DFT results

According to vdW-DF-cx, MgCoIrSn (F-43m) (-1.5% biaxial strain in the (110) plane) has a calculated band gap of 0.00 eV.